Computed values

Compound; Case; Functional; Remark; Leaving-group distance d(Ge–O_lg) at the attacked Ge [Å]; r(Ge_attacked–N_molecule) [Å]; d(N_molecule–H_transferred) [Å]; d(O_leaving–H_transferred) [Å]
amorphous GeO2; reaction Ge-O + NH3 → Ge-NH2 + H-O of one molecule with one Ge-O bond, at one 1.75 Å bond picked for a low transition state, with the attacked Ge bonded to 4 O, and the leaving O to 2 Ge at an angle of 160° to the bond, at the transition state; r²SCAN+rVV10; "a learned potential made the glass; the product is barely a minimum"; 3.00; 1.86; 1.28; 1.18